- Sc3MgIn2 [C2/m, No. 12]: DFT (r2SCAN) mean net atomic charge of Sc from Bader analysis 1.23 e, mean net atomic charge of Mg from Bader analysis 0.84 e, mean net atomic charge of In from Bader analysis -2.27 e
- Ba2IrIn6 [P-3m1]: DFT (r2SCAN) unscreened intraband plasma energy 3.24 eV, lowest principal unscreened plasma frequency 3.18 eV, lowest plasmon excitation energy 10.64 eV, localised surface plasmon Q factor (−ε1/ε2) for 633 nm light 0.42, solar-weighted absorptance of an optically thick sample 37 %, visible light transmittance of a 10 nm film 28 %
- Fe2Pt [I41/amd]: DFT (r2SCAN) product of resistivity and electron mean free path along the least favourable axis 19.0 ×10⁻¹⁶ Ω m², spin polarization P of the electric current 52 %
- ErNiAl [P-62m]: DFT (r2SCAN) minimum Ni–Al interatomic distance 2.50 Å, minimum Er–Ni interatomic distance 2.81 Å